DFT-HSE06 gives a Si dangling bond (backed by three O) with added OH near the interface of nitrided SiO2 on Si(001) (5.9 Å into the amorphous SiO2 from interface 1) (remark: one site in one model; the site was built around H, so may be tight; a lower structure may be missing; not checked against measurements) a passivation reaction energy (negative if exothermic) exchanging atoms with O2 molecules and H2 molecules (Fermi level at mid-gap of Si) of -5.15 eV and a passivation reaction energy (negative if exothermic) from H2O, releasing 1/2 H2 (Fermi level at mid-gap of Si) of -2.53 eV. HISS gives a Si dangling bond (backed by three Si) with added OH near the interface of Al2O3 on Si(001) (0.9 Å into the Si from interface 1, the upper (001) face of Si against Al2O3) (remark: one site in one model; the site was built around H, so may be tight; a lower structure may be missing; the passivant also bonds to other atoms; not checked against measurements) a passivation reaction energy (negative if exothermic) exchanging atoms with O2 molecules and H2 molecules (Fermi level at mid-gap of Si) of -4.41 eV and a passivation reaction energy (negative if exothermic) from H2O, releasing 1/2 H2 (Fermi level at mid-gap of Si) of -1.65 eV. HISS gives a Si dangling bond (backed by three O) with added OH near the interface of SiO2 on Si0.75Ge0.25(110) strained to Si (4.3 Å into the amorphous SiO2 from interface 2) (remark: one site in one model; the site was built around H, so may be tight; a lower structure may be missing; not checked against measurements) a passivation reaction energy (negative if exothermic) exchanging atoms with O2 molecules and H2 molecules (Fermi level at mid-gap of Si0.75Ge0.25) of -5.65 eV and a passivation reaction energy (negative if exothermic) from H2O, releasing 1/2 H2 (Fermi level at mid-gap of Si0.75Ge0.25) of -2.89 eV. DFT-HSE06 gives a Si dangling bond (backed by two N and one O) with added OH near the interface of Si2N2O on Si(001) (3.5 Å into the amorphous Si2N2O from interface 1) (remark: one site in one model; the site was built around H, so may be tight; a lower structure may be missing; not checked against measurements) a passivation reaction energy (negative if exothermic) exchanging atoms with O2 molecules and H2 molecules (Fermi level at mid-gap of Si) of -5.11 eV and a passivation reaction energy (negative if exothermic) from H2O, releasing 1/2 H2 (Fermi level at mid-gap of Si) of -2.50 eV. DFT-r2SCAN gives a Si dangling bond (backed by two Si and one Ge) with added OH near the interface of HfO2/SiO2 on Si0.75Ge0.25(001) strained to Si (0.5 Å into the Si0.75Ge0.25 from interface 1, the upper (001) face of Si0.75Ge0.25 against SiO2) (remark: one site in one model; the site was built around H, so may be tight; a lower structure may be missing; not checked against measurements) a passivation reaction energy (negative if exothermic) exchanging atoms with O2 molecules and H2 molecules (Fermi level at mid-gap of Si0.75Ge0.25) of -4.29 eV and a passivation reaction energy (negative if exothermic) from H2O, releasing 1/2 H2 (Fermi level at mid-gap of Si0.75Ge0.25) of -1.80 eV. HISS predicts that a Si dangling bond (backed by three Si, a model of the Pb1 centre) with added OH near the interface of Si4O5N2 on a Si(001) substrate (1.1 Å into the Si from interface 2) (remark: one site in one model; the site was built around H, so may be tight; a lower structure may be missing; not checked against measurements) has a passivation reaction energy (negative if exothermic) exchanging atoms with O2 molecules and H2 molecules (Fermi level at mid-gap of Si) of -3.97 eV and a passivation reaction energy (negative if exothermic) from H2O, releasing 1/2 H2 (Fermi level at mid-gap of Si) of -1.21 eV. DFT-HSE06 gives a Ga dangling bond (backed by three As) with added OH near the interface of Al2O3 on In0.5Ga0.5As(110) (0.8 Å into the In0.5Ga0.5As from interface 2, the lower (110) face of In0.5Ga0.5As against Al2O3) (remark: one site in one model; the site was built around H, so may be tight; a lower structure may be missing; the passivant also bonds to other atoms; includes a wider rearrangement of the stack; not checked against measurements) a passivation reaction energy (negative if exothermic) exchanging atoms with O2 molecules and H2 molecules (Fermi level at mid-gap of In0.5Ga0.5As) of -3.88 eV and a passivation reaction energy (negative if exothermic) from H2O, releasing 1/2 H2 (Fermi level at mid-gap of In0.5Ga0.5As) of -1.26 eV. DFT-HSE06 gives an In dangling bond (backed by two As and one O) with added OH near the interface of HfO2 on In-terminated InAs(001) (0.2 Å into the InAs from interface 1, the upper cation-terminated (001) face of InAs against HfO2) (remark: one site in one model; the site was built around H, so may be tight; a lower structure may be missing; the passivant also bonds to other atoms; a nearby site is lower; a lower state of another sort isn't counted; not checked against measurements) a passivation reaction energy (negative if exothermic) exchanging atoms with O2 molecules and H2 molecules (Fermi level at mid-gap of InAs) of -2.52 eV and a passivation reaction energy (negative if exothermic) from H2O, releasing 1/2 H2 (Fermi level at mid-gap of InAs) of 0.09 eV. HISS gives a Si dangling bond (backed by two Si and one O) with added OH near the interface of HfO2/SiO2 on Si(001) (0.6 Å into the Si from interface 1, the upper (001) face of Si against SiO2) (remark: one site in one model; the site was built around H, so may be tight; a lower structure may be missing; not checked against measurements) a passivation reaction energy (negative if exothermic) exchanging atoms with O2 molecules and H2 molecules (Fermi level at mid-gap of Si) of -4.70 eV and a passivation reaction energy (negative if exothermic) from H2O, releasing 1/2 H2 (Fermi level at mid-gap of Si) of -1.94 eV. HISS predicts that a Si dangling bond (backed by three Si) with added OH near the interface of HfO2 on Si(001) (0.6 Å into the Si from interface 1, the upper (001) face of Si against HfO2) (remark: one site in one model; the site was built around H, so may be tight; a lower structure may be missing; not checked against measurements) has a passivation reaction energy (negative if exothermic) exchanging atoms with O2 molecules and H2 molecules (Fermi level at mid-gap of Si) of -4.14 eV and a passivation reaction energy (negative if exothermic) from H2O, releasing 1/2 H2 (Fermi level at mid-gap of Si) of -1.38 eV. DFT-r2SCAN predicts that a Si dangling bond (backed by three O) with added OH near the interface of SiO2 on the polar faces of 4H-SiC (4.6 Å into the amorphous SiO2 from interface 1, the Si face, (0001), of 4H-SiC against SiO2) (remark: one site in one model; the site was built around H, so may be tight; a lower structure may be missing; not checked against measurements) has a passivation reaction energy (negative if exothermic) exchanging atoms with O2 molecules and H2 molecules (Fermi level at mid-gap of 4H-SiC) of -5.30 eV and a passivation reaction energy (negative if exothermic) from H2O, releasing 1/2 H2 (Fermi level at mid-gap of 4H-SiC) of -2.82 eV.